## Hg1 Mg1 Se1 Te1 [Pmm2]
DFT-PBEsol results
calculated density: 5.855 g/cm³
avg. NN distance r_NN: 2.661 angstrom
lattice parameter a: 4.448 angstrom
lattice constant b: 4.475 angstrom
lattice constant c: 6.148 angstrom
average distance from the Hg site to its 4 nearest neighbors: 2.744 angstrom

## Mg1 O3 Ti1 [I4/mcm]
DFT-PBEsol results
calculated density: 3.862 g/cm³
avg. NN distance r_NN: 1.982 angstrom
lattice parameter a: 5.250 angstrom
lattice constant c: 7.499 angstrom
average distance from the Ti site to its 6 nearest neighbors: 1.928 angstrom
experiment: Mg1 O3 Ti1 (geikielite, R-3): density 3.895 g/cm³

## Cl2 Ti1 [Fm3̄m]
DFT-r2SCAN results
calculated density: 3.202 g/cm³
avg. NN distance r_NN: 2.714 angstrom
lattice parameter a: 6.269 angstrom
average distance from the Cl site to its 4 nearest neighbors: 2.714 angstrom
experiment: Cl2 Ti1 (P-3m1): density 3.13 g/cm³ (298 K, printed as relative density)

## Co3 Ge2 Hf3 Si1 [P6̄]
DFT-PBEsol results
calculated density: 11.30 g/cm³
avg. NN distance r_NN: 2.490 angstrom
lattice parameter a: 6.262 angstrom
lattice constant c: 3.832 angstrom
average distance from the Hf site to its 15 nearest neighbors: 2.932 angstrom

## BaLu2Hf [P-6m2]
DFT-PBEsol results
calculated density: 9.320 g/cm³
avg. NN distance r_NN: 3.238 angstrom
lattice parameter a: 3.432 angstrom
lattice constant c: 11.63 angstrom
average distance from the Hf site to its 12 nearest neighbors: 3.303 angstrom

## EuTiO3 [Pm-3m], -2.4% biaxial strain in the (110) plane
DFT-PBEsol results
calculated density: 7.265 g/cm³
avg. NN distance r_NN: 2.067 angstrom
shortest Ti–X distance (X in the first shell): 1.893 angstrom
distance from Ti to its farthest first-shell neighbor: 1.935 angstrom
strain perpendicular to the (110) plane: 1.895 %
experiment: unstrained EuTiO3 (perovskite type, Pm-3m): density 6.952 g/cm³ (X-ray cell volume)

## Mg6 O12 Te1 W1 [R3̄]
DFT-r2SCAN results
calculated density: 4.947 g/cm³
avg. NN distance r_NN: 1.945 angstrom
lattice parameter a: 8.562 angstrom
lattice constant c: 10.30 angstrom
average distance from the W site to its 6 nearest neighbors: 1.924 angstrom

## Ir1 Ni3 Si8 [Cmmm]
DFT-PBEsol results
calculated density: 6.032 g/cm³
avg. NN distance r_NN: 2.347 angstrom
lattice parameter a: 7.748 angstrom
lattice constant b: 10.86 angstrom
lattice constant c: 3.882 angstrom
average distance from the Ir site to its 8 nearest neighbors: 2.418 angstrom

## SnSeTe [P-3m1]
r²SCAN+D3(BJ) results
calculated density: 6.238 g/cm³
avg. NN distance r_NN: 2.866 angstrom
lattice parameter a: 3.964 angstrom
lattice constant c: 12.73 angstrom
average distance from the Sn site to its 6 nearest neighbors: 3.006 angstrom

## O5 Sb1 Ta1 [C2/m]
DFT-PBE results
calculated density: 6.425 g/cm³
avg. NN distance r_NN: 1.948 angstrom
lattice parameter a: 7.825 angstrom
lattice constant b: 7.718 angstrom
lattice constant c: 6.830 angstrom
angle between the a and c axes of the conventional cell: 106.4 °

## Ag1 Ni1 Ru6 [P6̄m2]
DFT-PBEsol results
calculated density: 12.01 g/cm³
avg. NN distance r_NN: 2.623 angstrom
lattice parameter a: 5.381 angstrom
lattice constant c: 4.263 angstrom
average distance from the Ru site to its 12 nearest neighbors: 2.667 angstrom

## Br3 Cl1 In4 [Cmmm]
DFT-PBE results
calculated density: 4.921 g/cm³
avg. NN distance r_NN: 3.395 angstrom
lattice parameter a: 7.906 angstrom
lattice constant b: 15.84 angstrom
lattice constant c: 3.959 angstrom
average distance from the In site to its 14 nearest neighbors: 3.655 angstrom

## Sn2V4C3Ge3 [P3m1]
rev-vdW-DF2 results
calculated density: 5.766 g/cm³
avg. NN distance r_NN: 2.205 angstrom
lattice parameter a: 3.190 angstrom
lattice constant c: 22.71 angstrom
mean first-shell distance ⟨R⟩ for the V site: 2.276 angstrom

## Ge2 Ti1 Zr1 [Cmmm]
DFT-PBE results
calculated density: 6.630 g/cm³
avg. NN distance r_NN: 2.670 angstrom
lattice parameter a: 3.857 angstrom
lattice constant b: 4.869 angstrom
lattice constant c: 7.585 angstrom
average distance from the Zr site to its 12 nearest neighbors: 3.010 angstrom

## Ga1 In3 Te4 [P3m1]
PBE+D3(BJ) results
calculated density: 5.685 g/cm³
avg. NN distance r_NN: 2.761 angstrom
lattice parameter a: 4.261 angstrom
lattice constant c: 34.36 angstrom
average distance from the Te site to its 3 nearest neighbors: 2.819 angstrom

## Cl3 Sb1 [P6₃]
DFT-PBEsol results
calculated density: 3.202 g/cm³
avg. NN distance r_NN: 2.409 angstrom
lattice constant c: 5.637 angstrom
average distance from the Cl site to its 2 nearest neighbors: 2.774 angstrom
experiment: Cl3 Sb1 (Pnma): density 3.14 g/cm³ (288 to 298 K)

## PdSTe [P3m1]
PBE+D3(BJ) results
calculated density: 7.451 g/cm³
avg. NN distance r_NN: 2.545 angstrom
lattice parameter a: 3.815 angstrom
lattice constant c: 4.705 angstrom
average distance from the Pd site to its 3 nearest neighbors: 2.496 angstrom

## Cd1 Hg1 O8 W2 [P2]
DFT-PBEsol results
calculated density: 8.763 g/cm³
avg. NN distance r_NN: 1.911 angstrom
lattice parameter a: 5.084 angstrom
lattice constant b: 5.922 angstrom
lattice constant c: 5.091 angstrom
angle between the a and c axes of the conventional cell: 91.36 °

## VNb2N3 [P-6m2]
DFT-PBEsol results
calculated density: 7.772 g/cm³
avg. NN distance r_NN: 2.149 angstrom
lattice parameter a: 2.873 angstrom
lattice constant c: 8.334 angstrom
average distance from the Nb site to its 6 nearest neighbors: 2.194 angstrom

## Cu4 In3 O8 Sc1 [P2/m]
DFT-PBEsol results
calculated density: 5.959 g/cm³
avg. NN distance r_NN: 1.907 angstrom
lattice parameter a: 5.702 angstrom
lattice constant b: 3.283 angstrom
lattice constant c: 11.49 angstrom
angle between the a and c axes of the conventional cell: 90.15 °

## Hf1 O4 Si1 [Cmmm]
DFT (LDA) results
calculated density: 7.555 g/cm³
avg. NN distance r_NN: 1.836 angstrom
lattice parameter a: 6.294 angstrom
lattice constant b: 6.456 angstrom
lattice constant c: 2.927 angstrom
experiment: Hf1 O4 Si1 (tetragonal, I41/amd): density 7 g/cm³ (298 K)

## Mg4GeSiO8 [I-4]
DFT-PBEsol results
calculated density: 3.328 g/cm³
avg. NN distance r_NN: 1.780 angstrom
lattice parameter a: 7.031 angstrom
lattice constant c: 6.579 angstrom
average distance from the Mg site to its 4 nearest neighbors: 1.987 angstrom

## CuAu-I ordered InGaAs₂ [P4̄m2]
DFT-PBEsol results
calculated density: 5.471 g/cm³
avg. NN distance r_NN: 2.513 angstrom
lattice parameter a: 4.146 angstrom
lattice constant c: 5.905 angstrom
average distance from the As site to its 4 nearest neighbors: 2.547 angstrom

## Co1 Fe3 [Pm3̄m]
DFT-PBEsol results
remark: doubtful
calculated density: 9.554 g/cm³
avg. NN distance r_NN: 2.405 angstrom
lattice parameter a: 3.402 angstrom
average distance from the Co site to its 12 nearest neighbors: 2.405 angstrom

## body-centered tetragonal In
DFT-PBEsol results
calculated density: 7.468 g/cm³
avg. NN distance r_NN: 3.213 angstrom
average distance from the In site to its 8 nearest neighbors: 3.213 angstrom
experiment: density 7.29 g/cm³ (face-centred tetragonal, 293 K, X-ray diffraction)

## cubic SnP
DFT-r2SCAN results
calculated density: 5.798 g/cm³
avg. NN distance r_NN: 2.778 angstrom
lattice parameter a: 5.556 angstrom
average distance from the P site to its 6 nearest neighbors: 2.778 angstrom
experiment: density 5.86 g/cm³ (NaCl type, high-pressure phase quenched to ambient, powder X-ray diffraction), a = 5.536 Å (NaCl type, high-pressure phase quenched to ambient, powder X-ray diffraction)

## cubic perovskite BaGeO₃ [Pm3̄m]
DFT-PBE results
calculated density: 6.783 g/cm³
avg. NN distance r_NN: 2.156 angstrom
lattice parameter a: 3.982 angstrom
average distance from the Ge site to its 6 nearest neighbors: 1.991 angstrom
experiment: BaGeO3 (hexagonal): density 4.73 g/cm³

## Al1 B3 N2 Sb2 [P3m1]
DFT-r2SCAN results
calculated density: 5.118 g/cm³
avg. NN distance r_NN: 1.826 angstrom
lattice parameter a: 3.332 angstrom
lattice constant c: 11.17 angstrom
mean first-shell distance ⟨R⟩ for the Sb site: 2.206 angstrom

## Hf2AlC3 [P-3m1]
DFT-PBEsol results
calculated density: 10.13 g/cm³
avg. NN distance r_NN: 2.241 angstrom
lattice parameter a: 3.222 angstrom
lattice constant c: 7.655 angstrom
average distance from the Al site to its 6 nearest neighbors: 2.218 angstrom

## Hg1 N1 Sb1 Si1 [P3m1]
DFT-PBE results
calculated density: 6.794 g/cm³
avg. NN distance r_NN: 2.109 angstrom
lattice parameter a: 3.956 angstrom
lattice constant c: 6.572 angstrom
average distance from the Sb site to its 4 nearest neighbors: 2.669 angstrom

## Ge1 I3 Na1 [Pm3̄m]
DFT-PBEsol results
calculated density: 4.150 g/cm³
avg. NN distance r_NN: 3.116 angstrom
lattice parameter a: 5.755 angstrom
average distance from the Na site to its 12 nearest neighbors: 4.069 angstrom

## Al1 Ga1 Sb2 [R3m]
DFT-PBEsol results
calculated density: 4.873 g/cm³
avg. NN distance r_NN: 2.655 angstrom
lattice parameter a: 4.344 angstrom
lattice constant c: 21.28 angstrom
average distance from the Sb site to its 4 nearest neighbors: 2.660 angstrom